Within RPBE on r2SCAN geometries, Sc migration by the vacancy mechanism in RuAl [Pm-3m] (on Al's site, paired with a vacancy of Al, rich limits set by the pure elements or spontaneous vacancies, ignoring other compounds) (remark: the same calculation in r2SCAN missed its lab check; a structure wasn't relaxed in its final electronic state; an upper bound; the vacancy wasn't relaxed in its final electronic state; diffusion in real samples may be far faster) is found to have an E_a for diffusion, equilibrium c_v, Ru-rich of 5.16 eV and an E_a for diffusion, equilibrium c_v, Al-rich of 6.43 eV.

Within ωB97M-V/C-PCM//B3LYP-D4, the aqueous cleavage of the Zn-O bond of Zn(OH)(H2O)2-OIn(OH)2(H2O) (a cluster model of an oxide of In, Ga, Zn or Sn, such as IGZO or ITO) by HF with H3O⁺ (3 further explicit waters, etchant at 1 mol/L, its parts already together, an alternative to the lowest path found, a path on which the metal first binds the new group) (remark: this method missed its lab check; the metal has fewer neighbors than in many solids, so may react far more easily than its film; the metal may hold too few waters; ωB97M-V's barriers on metals are below measured ones; forms with a further bridge, which can be much lower, were left out) is found to have a Gibbs free energy barrier at 25 °C (largest rise from the reactants or any preceding minimum) of 60.5 kJ mol⁻¹.

Within r2SCAN meta-GGA, silicon-site silver (Ag_Si) in 3C-silicon carbide (spin magnetic moments of 2 and 3 μB in charge states +1 and 0, respectively) (remark: such energies were too low in their lab check) is found to have a vertical PL energy, conduction band electron captured by the defect at q = +1 of 1.36 eV, a vertical electron photoionization energy of the defect in charge state 0 of 1.67 eV and a vertical photoionization energy for hole emission from charge state +1 of 0.37 eV.

Within rev-vdW-DF2//r2SCAN+rVV10, the reaction AlMe2Cl → AlMeCl* + Me* (dissociative adsorption) on bare monoclinic HfO2(-111) (1.31 nm² cell) (remark: not checked against measurements; other bonds change too) is found to have a reaction energy relative to the separated reactants of -1.98 eV.

Within B3LYP-D4/C-PCM, the aqueous cleavage of the Si-O bond of Si(OH)2-O in the ring Si(OH)2O(SiH2O) (a cluster model of strained SiO2) by two HF (3 further explicit waters, etchant at 1 mol/L, its parts already together, associative path) (remark: this method missed its lab check) is found to have a Gibbs free energy increase at 25 °C between the two points that define the ωB97M-V barrier of 33.2 kJ mol⁻¹.

Within r2SCAN meta-GGA, an O atom (bonded to 1 In and 3 Zn; 3.27 Å from the defect) at interstitial H (charge +1; as a hydroxyl; nearest metals Zn at 2.4 Å, Zn at 2.6 Å, Zn at 2.8 Å, Ga at 2.9 Å and In at 3.0 Å) in amorphous In-Ga-Zn oxide (In:Ga:Zn = 1:1:2) (remark: not checked against measurements; a learned potential made the glass; includes a lasting rearrangement of the glass; without the cell's charged background, about 0.2 eV higher per unit of positive charge; with the core hole its sign may differ) is found to have an initial-state O 1s binding energy relative to the average for oxygen in the defect-free film of 0.19 eV and an initial-state ΔBE(O 1s) vs. the same atom without the defect of 0.33 eV.

Cr on Al's site in Ti2AlN [P63/mmc] was studied in PBEsol on r2SCAN geometries (remark: not checked against measurements), where its solution energy of Cr relative to bulk Cr and bulk Al equals 1.89 eV.

Within RPBE//r2SCAN+rVV10, the reaction Fe* + 3 F* + HCl(g) → Fe vacancy + FeF2Cl(g) + HF(g) at a top Fe atom (originally bonded to 5 F) on 5-fold site on the FeF₃(01-12) surface (lateral cell area of 1.33 nm²) (remark: r2SCAN+rVV10 missed its lab check on which materials etch) is found to have an overall reaction energy per atom removed of 2.24 eV.

cubic BN (F-43m) doped with Si on 1.56% of the B sites (1.3×10²¹ cm⁻³) (neutral dopants arranged periodically, fixed undoped r2SCAN cell, without spin-orbit interaction) was studied in HSE06 on r2SCAN geometries (remark: this method missed its lab check), where its E_F relative to the VB edge equals 6.101 eV, its electron conductivity effective mass equals 0.404 m_e and its unscreened plasma energy ħω_p equals 2.13 eV.

Within HSE06-D3(BJ)//r2SCAN+rVV10, the reaction Zn(CH3)2(g) → ZnCH3* + CH3* (dissociative adsorption; ZnCH3 goes to the As atom and CH3 to the In atom) at two bonded surface atoms (bare In and bare As) on adsorbate-free InAs(110) (1.57 nm² slab cell) (remark: not checked against measurements) is found to have a ΔE_ads before reaction (negative if bound) of -0.93 eV and a reaction energy relative to the separated reactants of -1.28 eV.

Within PBEsol on HSE06 geometries, a carbon–carbon defect pair (C_O–C_O) in monoclinic gallium(III) oxide (charge +1, spin 1/2, on the O site with 3 Ga at a mean 1.91 Å and the O site with 3 Ga at a mean 1.91 Å, about Ci symmetry, nucleus: O with 3 Ga at 1.83 to 1.92 Å, 2.9 Å from the atom with the most spin, mean of 2 alike) is found to have an a_iso(¹⁷O) of -7.12 MHz, an axial component of the ¹⁷O hyperfine tensor, (A∥ − A_iso)/2 of -2.42 MHz, a ¹⁷O quadrupole coupling constant of 6.43 MHz and a spin density integrated over the atom's Voronoi cell of 0.014 electrons.

A surface In atom (bonded to 3 P, and to N of the adsorbate; 2.4 Å below the adsorbate-free surface's top heavy atom) beside reacted NF3 (split into N (on In and P), 2 × F (on P) and F (on In)) on pristine InP (110) facet (areal coverage of 0.68 per square nanometer) was studied in HSE06 ΔSCF on r2SCAN+rVV10 geometries (remark: its lab check passed, but had no case like this; other products may be lower), where its ΔBE(In 3d5/2) vs. the substrate peak equals 0.23 eV.

Within HSE06 hybrid DFT, a vacancy–sulfur defect pair (V_C–S_C) in diamond (carbon) (charge -1, spin 1/2, about D3d symmetry, nucleus: C with 4 C at 1.54 to 1.55 Å, 3.18 Å from the atom with the most spin, mean of 6 alike) is found to have an isotropic ¹³C hyperfine coupling constant of 6.87 MHz, an axial component b of the carbon-13 hyperfine tensor (A∥ = a + 2b) of 0.50 MHz, a spin density integrated over the atom's Voronoi cell of 0.004 electrons, a s-orbital spin population in the atom's PAW sphere of 0.001 electrons and a local p-channel spin population (PAW-sphere projection) of 0.001 electrons.

A vacancy–aluminum defect pair (V_Ga–Al_Ga) in hexagonal gallium nitride (charge -1, C1 symmetry, local vibrational mode: the 2nd highest of 5, in a phonon gap) was studied in r2SCAN meta-GGA (remark: its lab check passed, but had no case like this), where its harmonic frequency equals 451 cm-1 and its harmonic wavenumber after ¹⁴N → ¹⁵N isotope substitution at an N site 1.81 Å from the defect Al atom equals 445 cm-1.

Within harmonic transition-state theory on optB88-vdW//rev-vdW-DF2, the reaction HCOOH* → CHOH* + O* on Ru(0001) precovered with 1.3 hfac per nm² (1.59 nm² cell, hfac: hexafluoroacetylacetonate) (remark: the same calculation in rev-vdW-DF2 missed its lab check on clean surfaces' barriers) is found to have a log10(k_rev/s⁻¹) at 300 °C, per site at unit coverages of 0.4.

Within HSE06 hybrid DFT, indium-site strontium (Sr_In) in ordered In₀.₂₅Al₀.₇₅P [P-43m] (ordered alloy) (remark: a charge may not be stable; the host's gap may be too narrow; not checked against measurements) is found to have a (+2/+3) thermodynamic transition level above the valence band edge of 0.01 eV, a (+2/+3) thermodynamic transition level below the conduction band edge of 2.39 eV, a (0/+2) thermodynamic transition level above the valence band edge of 0.28 eV and a (0/+2) thermodynamic transition level below the conduction band edge of 2.12 eV.

Within r2SCAN-D4/SMD//B3LYP-D4, Hf–O bond cleavage of the Hf(OH)₃–OAl(OH)₂(H₂O) cluster (a doped/mixed HfO₂ model) by HF plus H₃O⁺ in water (pathway with the new ligand coordinating to the metal first, 3 additional explicit waters, preformed etchant complex at 1 mol/L) (remark: this method missed its lab check; includes the metal's uptake of water; the metal may hold too few waters; forms with a further bridge, which can be much lower, were left out) is found to have a Gibbs free energy of association of the separated reactants into the reactant complex at 25 °C of -118.0 kJ mol⁻¹ and a ΔG of TS1 for Hf-F bond formation at 25 °C with respect to the separate reactants of -71.1 kJ mol⁻¹.

Within r2SCAN ΔSCF on r2SCAN+rVV10 geometries, a Ti atom (in C9H21O3Ti; bonded to 3 O, and to O of the surface) of the adsorbed product of the step O-SiMe3* + Ti(OiPr)4 → O-Ti(OiPr)3* + SiMe3(OiPr) (earlier: SiMe3(NMe2) binds at O-H and loses NMe2 as HNMe2) on (101) surface of α-cristobalite SiO₂ with a single-silanol density of 4.9 nm⁻² (areal coverage of 0.61 per square nanometer) (remark: not checked against measurements; the product may have lower forms; less sure for a transition metal in a compound) is found to have a core-level Ti 2p3/2 binding-energy shift (relative to Ti bonded to 4 O in gaseous Ti(OiPr)4) of 0.92 eV, an initial-state part of the Ti 2p3/2 shift (relative to Ti bonded to 4 O in gaseous Ti(OiPr)4) of 1.44 eV and a final-state (screening) part of the Ti 2p3/2 shift (relative to Ti bonded to 4 O in gaseous Ti(OiPr)4) of -0.52 eV.

Within PBEsol on r2SCAN+rVV10 geometries, an isolated GaN(10-10) slab of 6 cation planes built from the P6_3mc wurtzite phase (bare 2×1 supercell of 33 Å² with 1 Y substituting for Ga, dopants in the surface cation layer) (remark: not checked against measurements) is found to have a solution energy (taking up rock-salt YN and giving off wurtzite GaN) of 0.337 eV per Y and an E_vac offset change vs. undoped film (dopant-side face − far face) of -2.17 eV.

I atom transfer from adsorbed SiBrI to the Si-terminated C54-TiSi₂(111) surface, leaving SiBr* was studied in harmonic transition-state theory on optB88-vdW//rev-vdW-DF2 (remark: the same calculation in rev-vdW-DF2 missed its lab check on barriers; no saddle, as the path falls straight to the products), where its log10 of the forward rate constant in s⁻¹ at 200 °C equals 10.1, its log10 of the forward rate constant in s⁻¹ at 300 °C equals 10.5, its log10 of the forward rate constant in s⁻¹ at 400 °C equals 10.8 and its log10(k_rev/s⁻¹) at 300 °C, per site at unit coverages equals 10.1.

Within DFT (PBEsol), platinum diffusing interstitially in fluorite calcium fluoride (path: the lowest for long-range travel, charge 0) (remark: a rival form or path lies close; not checked against measurements) is found to have a volume of migration, defined as +∂E_m/∂p of -1.4 Å3, a lowest slope of migration energy vs. tensile biaxial strain in the (001) plane among hop orientations of -11 meV/%, a strain derivative of the migration barrier for biaxial strain in the (001) plane (tensile positive), maximum over orientations of 23 meV/%, a (∂E_m/∂ε)_min over orientations, uniaxial stress along [110], tension positive of -36 meV/% and a highest change in migration barrier per unit tensile strain over all orientations, uniaxial stress along [110] of 47 meV/%.

Within harmonic transition-state theory on optB88-vdW//rev-vdW-DF2, the reaction Si3H8* → SiH3SiH2* + SiH3* on Ru/Si-terminated CsCl-type RuSi(110) precovered with 3.1 PF3 per nm² (simulation cell of 0.97 nm² in the surface plane) (remark: the same calculation in rev-vdW-DF2 missed its lab check on clean surfaces' barriers; an adsorbate has partly split; the saddle has no imaginary mode on a rigid slab; the barrier may be too low, as DFT didn't follow the whole path) is found to have a log10(k_rev/s⁻¹) at 300 °C, per site at unit coverages of -4.6.

Within r2SCAN meta-GGA, a carbon–boron defect pair (C_N–B_Si) in β-silicon nitride (3-fold Si-coordinated N site, mean distance 1.73 Å, total magnetic moment 0 μB for q = 0 and 1 μB for q = -1) (remark: such values missed their lab check) is found to have a relaxation energy in charge state 0, from the equilibrium geometry of charge state -1 of 0.58 eV, a Huang-Rhys parameter for charge state 0, from the relaxed geometry of charge state -1 of 12, an effective harmonic phonon energy of the q = 0 potential energy curve in the 0/-1 configuration coordinate diagram of 35 meV, a relaxation energy in charge state -1, from the equilibrium geometry of charge state 0 of 2.96 eV, a Huang-Rhys parameter for charge state -1, from the relaxed geometry of charge state 0 of 60 and an effective harmonic phonon energy of the q = -1 potential energy curve in the 0/-1 configuration coordinate diagram of 47 meV.

An O atom (bonded to 2 In and 2 Zn at 1.95 to 2.51 Å) in amorphous In-Zn oxide (In:Zn = 2:1) (defect-free, quenched sample 7) was studied in LAK on r2SCAN geometries (remark: such values missed their lab check; a learned potential made the glass), where its ¹⁷O quadrupolar coupling constant C_Q equals 2.27 MHz.

an O dangling bond (backed by three Hf) near the interface of amorphous HfO2 on monolayer WS2 (1.5 Å into the amorphous HfO2 from interface 2) was studied in HSE06+D3(BJ) (remark: one site in one model; one charge is only metastable; this method missed its lab check), where its 1D configuration coordinate offset ΔQ, charge states 0/-1 equals 4.2 amu^½ Å.

the transition state for the gas-phase protolysis reaction HfI₄ + CH₃SH → Hf(CH₃S)I₃ + HI (on the singlet potential energy surface) was studied in ωB97X-D3(BJ), where its breaking hafnium–iodine bond distance equals 3.09 Å, its Mayer bond order (MBO) of the Hf–I bond being broken equals 0.45, its breaking hydrogen–sulfur bond distance equals 2.07 Å, its Mayer bond order (MBO) of the H–S bond being broken equals 0.14, its forming Hf–S bond length equals 2.45 Å and its MBO(Hf···S) for the bond being formed equals 0.94.

Within PBEsol on r2SCAN geometries, vacancy-assisted bismuth migration in zirconium nitride [Fm-3m] (Zr-site substitutional–vacancy pair, vacancy also on the Zr site) (remark: the same calculation in r2SCAN missed its lab check) is found to have an activation energy of diffusion at a fixed vacancy concentration of 4.08 eV.

Within r2SCAN+rVV10, the removal of one surface atom as Ag(g) on clean Ag(100) surface after uptake of 9.0 O atoms/nm² (lateral cell area of 1.33 nm²) (remark: not checked against measurements; a rebuilt layer, which a real surface needn't reach; an upper bound) is found to have a removal energy at the easiest site found, with any ligands taken from the surface of 3.57 eV.

Within optB88-vdW//rev-vdW-DF2, the surface reaction N₂O_ads → NO_ads + N_ads on Mo(110) with 10.7 × 10¹⁴ cm⁻² of preadsorbed CO (simulation cell of 1.12 nm² in the surface plane) (remark: the same calculation in rev-vdW-DF2 missed its lab check on clean surfaces' barriers; the barrier may be too high, as the path starts above the reactants' lowest state; the clean surface's value is doubtful) is found to have a transition-state destabilization relative to the clean surface, both energies referenced to the gas (positive = less stable) of 1.77 eV.

wurtzite ZnO with Na on 25% of the cation sites and In on 25% of the cation sites (stress-free, one quasi-random Zn24Na12In12O48 cell, lowest unconstrained path found for polarization reversal in 48 formula units) was studied in DFT (PBEsol) (remark: not checked against measurements), where its barrier height for polarization switching equals 15.3 meV per formula unit.

Within rev-vdW-DF2, the band of the C-H stretch of CH3 bonded to O (the 2nd highest in wavenumber of 3 such; one mode per cell) at the reacting site before the step OMe* + H* → MeOH (earlier: MeOH dissociates at a bond to H) on pristine Ir(111) slab (lateral cell size 1.0 nm²) (remark: not checked against measurements) is found to have an IR intensity per cell from the dynamic dipole normal to the surface of 0.1 km/mol.

A gain peak (mostly the O-H stretch of OH bonded to Si) in the infrared difference spectrum (after less before, reacting groups only, field normal to the surface, 20 cm-1 line width) of the step H2O(g) → OH* + H* (at the two atoms of one dimer (bare Si and bare Ge)) on clean, 2×1-reconstructed (001) face of silicon (lateral cell size 2.4 nm²) was studied in r2SCAN+rVV10 (remark: not checked against measurements; the product may have lower forms), where its IR intensity gain per cell, expressed as a single line of equal peak height equals 15 km/mol.